DFT results

## pristine Cu(110), ordered monolayer of the thiol C10H5F17S (R-SH → RS* + ½ H2, R = 1H,1H,2H,2H-perfluorodecyl), Γ = 3.72 molecules nm⁻², 2/cell
rev-vdW-DF2 results
remark: without the metal adatoms that real thiolates bind
count of tail torsion angles in the gauche state: 0 per cell
average number of bonds to the surface: 3.5 per molecule
mean S_ads–Cu_surf bond length: 2.41 angstrom

## pristine (110) face of RuAl, ordered monolayer of the alkyne C12H5F17 (R-C≡CH → RCC* + ½ H2, R = 1H,1H,2H,2H-perfluorodecyl), Γ = 2.28 molecules nm⁻², 2/cell
rev-vdW-DF2 results
remark: r2SCAN+rVV10's magnetism here may be an artefact
count of tail torsion angles in the gauche state: 0 per cell
average number of bonds to the surface: 4 per molecule
mean C_ads–Ru_surf bond length: 2.07 angstrom
mean C_ads–Al_surf bond length: 2.23 angstrom

## pristine Pt(111), ordered monolayer of the alkyne C20H38 (R-C≡CH → RCC* + ½ H2, R = octadecyl), Γ = 3.75 molecules nm⁻², 1/cell
rev-vdW-DF2 results
count of tail torsion angles in the gauche state: 0 per cell
average number of bonds to the surface: 4 per molecule
mean C_ads–Pt_surf bond length: 2.08 angstrom

## pristine Ir(111), ordered monolayer of the amine C18H39N (R-NH2 → RNH2*, R = octadecyl), Γ = 3.93 molecules nm⁻², 1/cell
rev-vdW-DF2 results
count of tail torsion angles in the gauche state: 0 per cell
average number of bonds to the surface: 1 per molecule
d(N_mol–Ir_surf): 2.18 angstrom

## pristine Rh(111), ordered monolayer of the carboxylic acid C12H24O3 (R-COOH → RCOO* + ½ H2, R = 11-hydroxyundecyl), Γ = 4.6 molecules nm⁻², 2/cell
rev-vdW-DF2 results
count of tail torsion angles in the gauche state: 0 per cell
average number of bonds to the surface: 2 per molecule
mean O_ads–Rh_surf bond length: 2.08 angstrom

## uncoated rutile-phase SnO2(110), ordered monolayer of the carboxylic acid C12H24O3 (R-COOH → RCOO* + H*, R = 11-hydroxyundecyl, H* on a surface anion), Γ = 2.33 molecules nm⁻², 1/cell
rev-vdW-DF2 results
remark: sensitive to the slab's thickness
count of tail torsion angles in the gauche state: 0 per cell
average number of bonds to the surface: 2 per molecule
mean O_ads–Sn_surf bond length: 2.17 angstrom

## unpassivated (0001) face of hexagonal La2O3, ordered monolayer of the sulfonic acid C18H38O3S (R-SO3H → RSO3* + H*, R = octadecyl, H* on a surface anion), Γ = 4.99 molecules nm⁻², 2/cell
rev-vdW-DF2 results
remark: includes a rearrangement of the surface
count of tail torsion angles in the gauche state: 0 per cell
average number of bonds to the surface: 4 per molecule
mean O_ads–La_surf bond length: 2.83 angstrom

## clean wurtzite ZnO(10-10), ordered monolayer of the amine C10H6F17N (R-NH2 → RNH2*, R = 1H,1H,2H,2H-perfluorodecyl), Γ = 2.39 molecules nm⁻², 2/cell
rev-vdW-DF2 results
count of tail torsion angles in the gauche state: 0 per cell
average number of bonds to the surface: 1 per molecule
mean N_ads–Zn_surf bond length: 2.06 angstrom

## pristine Ti(0001), ordered monolayer of the amine C10H6F17N (R-NH2 → RNH2*, R = 1H,1H,2H,2H-perfluorodecyl), Γ = 2.25 molecules nm⁻², 1/cell
rev-vdW-DF2 results
remark: r2SCAN+rVV10's magnetism here may be an artefact; without spin, though the layer may be magnetic
count of tail torsion angles in the gauche state: 0 per cell
average number of bonds to the surface: 1 per molecule
d(N_mol–Ti_surf): 2.23 angstrom